{"compound": "MgNiCu4Zn2", "space_group": "P4/mmm", "method": "r2SCAN", "mean Mg Bader volume [Å3]": 5.2, "mean Ni Bader volume [Å3]": 12.2, "mean Cu Bader volume [Å3]": 13.9, "mean Zn Bader volume [Å3]": 13.6}
{"compound": "La8Al2Ge", "space_group": "C2/m", "method": "r2SCAN", "mean La Bader volume [Å3]": 29.9, "mean Al Bader volume [Å3]": 35.7, "mean Ge Bader volume [Å3]": 33.0}